According to PBE0-D3(BJ)/SMD//B3LYP-D4, the Si-O hydrolysis step in acidic wet etching of SiO₂ (modeled by the Si(OH)₂F-OSi(OH)₃ cluster) with aqueous H₃O⁺ (associative path, 1 extra explicit water, 1 M etchant) (remark: this method missed its lab check; with so few waters the separated reactants lie too high, so the etchant seems too reactive) has a Gibbs energy of the third reaction intermediate (adduct) minus the summed Gibbs energies of the individual reactants at 25 °C of 91.2 kJ/mol and a free energy of the product complex with respect to the isolated reactants at 25 °C of 46.0 kJ/mol.

At the ωB97M-V/SMD//B3LYP-D4 level, the Ge-Ge bond oxidation of Ge(OH)₃-GeH₃ (germanium cluster model) by peracetic acid with HF in aqueous solution (3 extra waters included explicitly, relative to the preassociated etchant at 1 M, multistep oxidation path) (remark: this method missed its lab check) shows a Gibbs energy of the third reaction intermediate (adduct) minus the summed Gibbs energies of the individual reactants at 25 °C of 42.2 kJ/mol, a Gibbs energy of the fourth transition state relative to the separated reactants (Ge-O forms, Ge-Ge breaks, O-O breaks and H transfer, 25 °C) of 95.6 kJ/mol and a free energy of the product complex with respect to the isolated reactants at 25 °C of -368.0 kJ/mol.

According to ωB97M-V/SMD//B3LYP-D4, the aqueous-phase Si–N bond cleavage of Si(OSiH₃)₂(NH₂)–NHSiH₃ (silicon oxynitride cluster) by HF₂⁻ in the presence of NH₄⁺ (1 M pre-complexed etchant, +3 explicit H2O, associative route) (remark: this method missed its lab check) has a Gibbs energy of the third reaction intermediate (adduct) minus the summed Gibbs energies of the individual reactants at 25 °C of -34.2 kJ/mol, a ΔG‡ of TS4 (Si–N bond scission) measured from the separated reactants at 25 °C of -10.9 kJ/mol and a free energy of the product complex with respect to the isolated reactants at 25 °C of -46.6 kJ/mol.

At the ωB97M-V/C-PCM//B3LYP-D4 level, aqueous Si-O scission with HF as the etching species (Si(OH)F₂-OSiH₃ cluster for SiO₂) (associative path, 1 extra explicit water, 1 M etchant) (remark: this method missed its lab check) shows a Gibbs energy of the third reaction intermediate (adduct) minus the summed Gibbs energies of the individual reactants at 25 °C of 29.1 kJ/mol and a free energy of the product complex with respect to the isolated reactants at 25 °C of 25.1 kJ/mol.

According to ωB97M-V/C-PCM//B3LYP-D4, the aqueous cleavage of the Si-Si bond of SiH2(NH2)-SiH3 (a cluster model of silicon-rich nitride) by HF2⁻ (3 further explicit waters, etchant at 1 mol/L, associative path) (remark: this method missed its lab check) has a relative Gibbs energy of IM3 at 25 °C (bond broken, new group bound to the center, separated reactants = 0) of -5.5 kJ/mol, a Gibbs free energy of the fourth transition state (H transfer) relative to the separated reactants at 25 °C of 12.9 kJ/mol and a free energy of the product complex with respect to the isolated reactants at 25 °C of -122.2 kJ/mol.

According to r2SCAN-D4/SMD//B3LYP-D4, silicon nitride Si-N scission by HF₂⁻ with NH₄⁺ (aqueous, cluster model Si(OH)F₂-NHSiH₃) (1 M pre-complexed etchant, +3 explicit H2O, associative route) (remark: this method missed its lab check) has a Gibbs energy of the third reaction intermediate (adduct) minus the summed Gibbs energies of the individual reactants at 25 °C of -22.8 kJ/mol, a relative Gibbs free energy of transition state 4 at 25 °C (Si–N bond cleavage and H transfer, separated reactants = 0) of -3.5 kJ/mol and a free energy of the product complex with respect to the isolated reactants at 25 °C of -52.1 kJ/mol.

At the LC-ωPBE-D3(BJ)/SMD//B3LYP-D4 level, the Si–Si cleavage step in silicon wet etching by aqueous HF₂⁻ with NH₄⁺ (cluster model SiHF₂-SiH₃) (1 M pre-complexed etchant, +3 explicit H2O, associative route) (remark: this method missed its lab check) shows a relative Gibbs energy of IM3 at 25 °C (bond broken, new group bound to the center, separated reactants = 0) of 56.9 kJ/mol and a free energy of the product complex with respect to the isolated reactants at 25 °C of -125.6 kJ/mol.

According to LC-ωPBE-D3(BJ)/SMD//B3LYP-D4, the cleavage of the W–O bond by aqueous HF₂⁻ in the WO₂(OH)-OWO₂OH cluster model of WO₃ (extra explicit waters: 4, etchant: 1 M, path: new group binds to the metal first) (remark: this method missed its lab check; includes the metal's uptake of water; the metal may hold too few waters; forms with a further bridge, which can be much lower, were left out) has a ΔG of INT3 vs. separated reactants (bond intact, new ligand other than H2O on the metal, 25 °C) of -90.2 kJ/mol, a ΔG‡ of TS4 (W–O bond scission) measured from the separated reactants at 25 °C of -61.0 kJ/mol and a free energy of the product complex with respect to the isolated reactants at 25 °C of -77.8 kJ/mol.

According to LC-ωPBE-D3(BJ)/SMD//B3LYP-D4, the aqueous etch step in which acetic acid breaks the Mo-O bond of the MoO₃ model cluster MoO₂(OH)-OMoO₂OH (extra explicit waters: 3, etchant: 1 M, path: new group binds to the metal first) (remark: this method missed its lab check; includes the metal's uptake of water; the metal may hold too few waters; forms with a further bridge, which can be much lower, were left out) has a ΔG of INT3 vs. separated reactants (bond intact, new ligand other than H2O on the metal, 25 °C) of 14.6 kJ/mol and a free energy of the product complex with respect to the isolated reactants at 25 °C of 15.6 kJ/mol.

At the ωB97M-V/SMD//B3LYP-D4 level, the aqueous cleavage of the Si-N bond of Si(OSiH3)2(NH2)-NHSiH3 (a cluster model of silicon oxynitride) by HF with HCl (3 further explicit waters, etchant at 1 mol/L, its parts already together, associative path) (remark: this method missed its lab check) shows a Gibbs energy of the third reaction intermediate (adduct) minus the summed Gibbs energies of the individual reactants at 25 °C of -80.3 kJ/mol, a ΔG‡ of TS4 (Si–N bond scission) measured from the separated reactants at 25 °C of -46.6 kJ/mol and a free energy of the product complex with respect to the isolated reactants at 25 °C of -107.3 kJ/mol.

According to ωB97M-V/C-PCM//B3LYP-D4, Nb–O bond cleavage in NbO(OH)₂-ONbO(OH)₂ (a cluster model of Nb₂O₅) by H₂O₂ in aqueous solution with the reagent's O–O bond left intact (extra explicit waters: 3, etchant: 1 M, path: new group binds to the metal first) (remark: this method missed its lab check; includes the metal's uptake of water; the metal may hold too few waters; forms with a further bridge, which can be much lower, were left out) has a ΔG of INT3 vs. separated reactants (bond intact, new ligand other than H2O on the metal, 25 °C) of -80.0 kJ/mol and a free energy of the product complex with respect to the isolated reactants at 25 °C of -50.3 kJ/mol.

According to ωB97M-V/C-PCM//B3LYP-D4, Si-N bond breaking by H2O (NH₃-assisted, aqueous, Si3N4 cluster model Si(NH₂)F₂-NHSiH₃) (3 added explicit waters, c(etchant) = 1 mol/L, along the associative path) (remark: this method missed its lab check) has a Gibbs energy of the third reaction intermediate (adduct) minus the summed Gibbs energies of the individual reactants at 25 °C of 7.5 kJ/mol, a ΔG_IM4 relative to the sum of the isolated reactants (adduct, T = 25 °C) of -1.6 kJ/mol, a Gibbs free energy of the fifth intermediate (adduct) relative to the separated reactants at 25 °C of -28.3 kJ/mol, a Gibbs free energy of TS6 (Si-N bond cleavage) relative to the separated reactants at 25 °C of -7.8 kJ/mol and a free energy of the product complex with respect to the isolated reactants at 25 °C of -43.9 kJ/mol.

According to ωB97M-V/C-PCM//B3LYP-D4, the attack of OH⁻ on SiF₃-OGa(OH)₂(H₂O) (a cluster representing gallium silicate) that breaks the Si–O bond in water (3 added explicit waters, c(etchant) = 1 mol/L, along the associative path) (remark: this method missed its lab check; includes the metal's uptake of water; the metal may hold too few waters; forms with a further bridge, which can be much lower, were left out) has a Gibbs energy of the third reaction intermediate (adduct) minus the summed Gibbs energies of the individual reactants at 25 °C of -88.1 kJ/mol and a free energy of the product complex with respect to the isolated reactants at 25 °C of -82.4 kJ/mol.

According to ωB97M-V/SMD//B3LYP-D4, the reaction of F⁻(aq) with the silicon nitride model cage Si₄(NH)₆ that breaks the Si–N bond of SiF-NH at one corner (remaining corners terminated with H) (3 added explicit waters, c(etchant) = 1 mol/L, along the associative path) (remark: this method missed its lab check) has a Gibbs energy of the third reaction intermediate (adduct) minus the summed Gibbs energies of the individual reactants at 25 °C of 39.2 kJ/mol.